DFT-r2SCAN predicts that an O atom (bonded to 1 In and 4 Zn; 3.44 Å from the defect) at an O vacancy holding one H (charge +1; as H on metal; the missing O was bonded to 2 In and 1 Zn; nearest metals Zn at 1.8 Å, In at 2.1 Å, In at 2.1 Å, Ga at 3.3 Å and Zn at 3.5 Å) in amorphous InGaZnO4 (cooled at 3 K/ps) (remark: such values missed their lab check; a learned potential made the glass) has a ¹⁷O C_Q of -2.33 MHz and an asymmetry parameter η of the electric field gradient tensor of 0.69.